Computed values

With DFT-r2SCAN, we obtain for NiBe5Te6 (P42/mmc) (temperature: 300) a lattice thermal conductivity in its best direction at 300 K by the Boltzmann equation in r2SCAN of 32.24 W/(m K), a mean lattice thermal conductivity with one isotope of each element at 300 K by the Boltzmann equation in r2SCAN of 30.87 W/(m K), a share of the heat-carrying phonons' scattering that is by four-phonon collisions at 300 K by the Boltzmann equation in r2SCAN of 8.1 %, a free path beyond which half of the heat is carried at 300 K by the Boltzmann equation in r2SCAN of 88.0 nm, a lattice thermal conductivity along a at 300 K by the Boltzmann equation in r2SCAN of 32.24 W/(m K) and a lattice thermal conductivity along b at 300 K by the Boltzmann equation in r2SCAN of 32.24 W/(m K).

Calculations on InZn2AgSe4 (Pmn21) with DFT-r2SCAN yield a formation energy of -0.68 eV per atom.

With DFT-r2SCAN, we obtain for Hf3Be4C5 (R-3m) a logarithmic mean energy of the phonons that couple in r2SCAN of 44.3 meV and a product of λ and the phonons' mean square energy in r2SCAN of 680 meV².

With HSE06 with spin-orbit coupling where it matters, averaged at 300 K, over all directions, we obtain for Sr3SnO4 (I-43m) (carriers: holes) a mean hole mass in HSE06 of 0.73 mₑ.

Calculations on the (0001) surface of Mo2AlSi3 (P3112) with DFT-r2SCAN yield a surface energy of 2.27 J/m².

Calculations on InGe3Te (R-3m) with r2SCAN with spin-orbit coupling yield a band gap by r2SCAN with spin-orbit coupling of 0.04 eV.

Calculations on the (110) surface of Nb2ReB2 (P4/mbm) with DFT-PBEsol yield a surface energy of 3.58 J/m².

Calculations on AlRh4Mg3 (Im-3m) with DFT-PBEsol yield a volume of 14.1 Å³ per atom.

Calculations on ZnGe4Te5 (P3m1) (carriers: electrons) with PBEsol, with HSE06's band energies yield an electron mobility along c, where the crystal is tetragonal, trigonal or hexagonal of 240 cm²/(V s), a weighted electron mobility, the mobility times the density-of-states mass to the power 3/2 of 220 cm²/(V s), a momentum relaxation time of electrons of 34 fs, a size of the Seebeck coefficient with 10¹⁸ electrons per cm³, by that model of 450 μV/K and an electrons' density-of-states mass on HSE06's bands of 0.89 mₑ.

With DFT-HSE06, we obtain for Cu4B4TeSe7 (P2) (remark: without LO-TO splitting) a highest zone-center phonon of 647 cm⁻¹.

With a learned potential, harmonic, on a structure that the potential relaxed and DFT didn't, we obtain for SrCa3Al2Ge2O12 (P-4m2) a lowest optical phonon at Γ (negative if imaginary) by a learned potential of 27 cm⁻¹, a highest phonon at Γ without the LO shift by a learned potential of 847 cm⁻¹, a lowest phonon among the waves that double the cell (negative if imaginary) by a learned potential of -27 cm⁻¹, a most imaginary phonon (negative, or 0 if there is none) by a learned potential of -27 cm⁻¹ and a top of the phonon spectrum by a learned potential of 847 cm⁻¹.

With a learned potential, at 300 K with vibrations, on a structure that the potential relaxed and DFT didn't, we obtain for Pd5PmP (P4/mmm) a volume at 300 K with vibrations by a learned potential of 16.41 Å³ per atom.

Calculations on Ga3N2O2F11 (C2/m) with DFT-HSE06 yield a computed least direct gap of 5.29 eV.

With DFT-r2SCAN, we obtain for the (10-17) surface of Lu2NiB3C3Bi (R3) (no spin) a surface energy of 1.42 J/m².

With G0W0@r2SCAN, we obtain for spinel Al2CdO4 (Fd-3m) a least direct gap by G0W0 from r2SCAN of 5.44 eV and an excess of the least direct gap over the band gap by G0W0 from r2SCAN of 0.00 eV.

Calculations on Lu2LiKO4 (P-3m1) with DFT-HSE06 yield a static dielectric constant of 16.6.